Q: What does r²SCAN give for Ga<sub>2</sub>MgSiN<sub>4</sub> (space group I-42m) (+1.5% isotropic strain within the (001) plane)?
A: The V/N is 11.1 Å³ per atom.

Q: What does PBEsol+D3(BJ) give for BaLaAuO4 (space group I4mm)?
A: The density of states N(E) averaged over approximately E<sub>F</sub> ± 0.2 eV is 0.392 states/eV per atom.

Q: What does MS-B86bl give for TlSbF6 (space group R-3)?
A: The V/N is 19.7 Å³ per atom.

Q: What does GGA-PBEsol give for Ga<sub>6</sub>InP<sub>7</sub> (space group R3m) (+2% isotropic strain within the (0001) plane) (remark: without LO-TO splitting)?
A: The highest optical phonon frequency at Γ is 377 cm-1.

Task: estimate the HSE result for Ni<sub>2</sub>GeSi (space group Pmc2<sub>1</sub>).
Answer: computed band gap 0.00 eV

Q: What does TM give for Be<sub>3</sub>Hg<sub>3</sub>Se<sub>4</sub>Te<sub>2</sub> (space group P3m1)?
A: The V/N is 24.2 Å³ per atom.

Task: estimate the SevenNet-l3i5 (machine-learned potential) result for BiRbSe<sub>2</sub> (space group R-3m).
Answer: bulk modulus 26 GPa

Q: What does r2SCAN+D4 give for AgSrPO<sub>4</sub> (space group Cmcm)?
A: The hole conductivity effective mass (directional harmonic mean) is 1.497 m_e and the highest Gamma-point phonon wavenumber of the calculated cell is 1065 cm-1.